[r2SCAN+rVV10] otherwise hydrogen-terminated Si(001)-2×1 surface, reaction Si2Cl6(g) → Si2Cl5* + Cl* (dissociative adsorption) at the two atoms of one dimer (bare Si and bare Si), periodic cell with a 2.36 nm² cross section (remark: its k-points omit Γ, so the gap may be too wide): vacuum-referenced highest occupied level of the unreacted slab = -5.15 eV, slab ε_LUMO referenced to the vacuum level (before reaction) = -3.99 eV
[r2SCAN+rVV10] amorphous SiO2 with 4.1 OH per nm², etch step (*O)3SiF + CH3F(g) → (*O)2SiF2 + *OCH3 (CH3F breaking the Si-O back bond), at the Si that starts bonded to F at 1.58, O at 1.60, O at 1.61 and O at 1.63 Å, whose 1.63 Å bond breaks, 1.45 nm² cell (remark: one patch of a glass that a learned potential made; one site of one small amorphous model; the reference surface relaxed to a lower form; the surface is metastable, as it has a lower form): vacuum-aligned HOMO level of the starting slab = -8.31 eV, position of the slab's lowest empty level prior to reaction, with the vacuum level set to zero = -2.09 eV, dipole change Δμ per cell along the outward surface normal (TS minus starting surface) = -0.13 e Å